Formula, Space group, Method, Remark, Electron effective mass [electron masses]
NaBeP, "P-6m2, No. 187", r²SCAN, -, 0.40
SrHfP2O8, "P-3m1, No. 164", TM, -, 0.67
Sr2PtSe, "P4/mmm, No. 123", r²SCAN, doubtful: two programs disagree under PBEsol, 0.21
Na4KI5, "Immm, No. 71", r²SCAN, -, 0.30
Sb3GaS4Te2, "Cm, No. 8", HLE17, -, 0.53
Cs3LaSc2S6, "Cm, No. 8", WC, doubtful, 0.66
As4TeSe3Cl4, "P1, No. 1", rVV10, -, 0.31
ScInTe3, "Cmc21, No. 36", r2SCAN+rVV10, -, 0.48
Cs2Rb2CdP2, "R-3m, No. 166", SCAN, -, 0.30
MgAl2Se4, "P-42m, No. 111", GGA-PBEsol, -, 0.21
Sc2AlF9, P-3m1, GGA-PBEsol, doubtful, 3.26
TiSi3C4, "P3m1, No. 156", LMBJ, -, 0.82
NaLi2BN2, "I4/mmm, No. 139", HLE17, -, 0.44
Mg6SiO8, "Fm-3m, No. 225", r²SCAN, -, 0.39
LuAlB2O6, "R-3, No. 148", r²SCAN, -, 1.35
LiScNiSn, F-43m, WC, -, 1.17
CsSbTeO6, "P312, No. 149", AM05, -, 0.51
NaBa2TlI6, R3, GGA-PBEsol, doubtful, 1.00
La2AlGaO6, "R-3, No. 148", r²SCAN, -, 1.20
Ga3AlP2Sb2, Amm2, r²SCAN, doubtful, 0.09
ZnZrO3, "R-3, No. 148", LDA+U, -, 2.24
In3NbS4, "I-43m, No. 217", GGA-PBEsol, -, 0.63
Na2SrPbI6, "R3, No. 146", PBEsol+D3, doubtful, 1.24
CsInO2, "R3m, No. 160", mBJ, -, 0.39
LiScSSe, "P3m1, No. 156", LDA, -, 0.97
Na3In3Se2S4, "C2/m, No. 12", GGA-PBEsol, -, 0.16
Ba3Sc4O9, "R-3, No. 148", GAM, doubtful, 0.98
Sr2ScAgF8, "I4/mmm, No. 139", MS0, -, 0.69
NaAlSe2, "P-3m1, No. 164", GGA-PBEsol, -, 0.39
ScGaAlN3, "Imm2, No. 44", SCAN+rVV10, -, 0.51
Rb2CN2, "C2/m, No. 12", r²SCAN, -, 0.60
Cs2PdTe2, Immm, HSE, -, 0.59